Calculated properties

Formula  Symmetry  Case  Functional  Remark  Result
tetragonal Zr2Co2Al(100) surface  P4/mbm  film thickness 13.7 Å  SOGGA  -  WF 3.53 eV
rhombohedral Ti4WAl2C3  R3m  neutral aluminum vacancy defect (next to 6 Al and 6 Ti), 40-atom cell, μ_i = μ_i(pure element)  MACE-MPA-0 (machine-learned potential)  -  formation enthalpy 2.39 eV
B7N5P2  R3m  -  LDA  -  mean density of states in a window of roughly ±0.4 eV centred on E_F 0.071 states/eV per atom
orthorhombic NbPtAu(001) surface  Cmcm  film thickness 6.9 Å  PBEsol  -  mean density of states in a window of roughly ±0.2 eV centred on E_F 1.227 states/eV per atom
orthorhombic Hf2TiSnZn2N2  Amm2  -  PET-OMAD-S (machine-learned potential)  -  Debye temperature from elastic constants 307.3 K
monoclinic SnGe3Si  Cm  arsenic at the germanium position (site 4 of 6), site fraction 1/18  PBEsol  -  calculated HOMO-LUMO gap 0.000 eV
rhombohedral Pd4In3Al  R3  neutral palladium on the aluminum site, supercell size: 32 atoms  vdW-DF-cx  -  mean density of states in a window of roughly ±0.4 eV centred on E_F 0.384 states/eV per atom
SrZnGa2  Cmcm  -  PET-OMAD-S (machine-learned potential)  without LO-TO splitting  highest phonon wavenumber at q = 0 (without LO–TO splitting) 204 cm⁻¹